Calculated properties

MoWS4 in P-3m1 by MACE-MPA-0 (machine-learned potential) (remark: doubtful: it includes the strain energy of another functional's geometry) => formation energy from the elements -0.82 eV per atom
rhombohedral ordered In0.4Al0.6N in R-3m, -1.2% equibiaxial strain in (0001) by PET-OMAD-S (machine-learned potential) => volume 9.8 Å³ per atom
layered lithium nickel oxide, +2.4% equibiaxial strain in (0001) by DFT-PBE => volume 8.9 Å³ per atom
orthorhombic ordered Sn0.5Si0.5O2 in Cmmm, in the TiSiO4 lattice by BLYP => min. optical phonon freq. at Γ (imag. as negative) -65.93 1/cm
orthorhombic ordered Hf0.5Ti0.5Si2 in Amm2, +2% [001] uniaxial strain, lateral dimensions fixed by SevenNet-0 (machine-learned potential) => strain energy per atom 2.686 meV/atom, stress along the uniaxial loading direction (positive for tension) 2.777 GPa
MgWO4 in I41/amd by DFT-HSE06 => calculated Eg 5.76 eV; vs experimental value: MgWO4 (wolframite, P2/c): band gap = 4.06 eV (direct, optical absorption)
tetragonal CaZn3O4 in I-42m by MACE-MPA-0 (machine-learned potential) => formation energy from the elements -1.90 eV per atom
ZnCl2 in R-3m, on the lattice of MnCl2 by mBJ => CBM effective mass 0.55 mₑ
cesium silver indium chloride double perovskite, uniaxially strained by +1% along [111] by DFT-PBEsol => CBM effective mass 0.26 mₑ
Mo2Ni in Fm-3m by DFT-PBEsol => density of states N(E) averaged over approximately EF ± 0.2 eV 1.337 states/eV per atom
rhombohedral chromium(III) fluoride in R-3c, FM by rSCAN (remark: doubtful: it includes the strain energy of another functional's geometry) => formation energy from the elements -3.08 eV per atom; vs experimental value: CrF3 (R-3c): formation enthalpy = -1112 kJ/mol (298 K)
Hf4AlGa in P4/mcc by LDA (VWN) (remark: doubtful: it includes the strain energy of another functional's geometry) => energy per atom referenced to the I422 atomic arrangement 4.826 meV/atom
monoclinic ordered Co2Ge0.5Si0.5 in C2/m, in the Pt4GeSi lattice by DFT-PBE => net spin moment 0.53 Bohr magnetons per atom
InBPAs in Pm by DFT-PBEsol => a-axis lattice constant 6.723 angstrom, lattice parameter b 3.641 angstrom, c lattice constant 6.729 angstrom, theoretical density 5.123 g/cc, mean distance to the closest neighbouring atom 2.192 angstrom
orthorhombic MnNi2Au in Pmm2 by DFT (LDA) (remark: doubtful: it includes the strain energy of another functional's geometry) => formation energy from the elements 0.18 eV per atom
rhombohedral ordered ZnS0.2Se0.4Te0.4 in R3m by SevenNet-l3i5 (machine-learned potential) => Voigt–Reuss–Hill shear modulus 19.00 GPa, Hill Young's modulus EH 50.83 GPa, elastic stiffness c11 81.92 GPa, elastic stiffness c12 40.28 GPa, elastic stiffness c13 33.28 GPa, elastic stiffness c33 93.22 GPa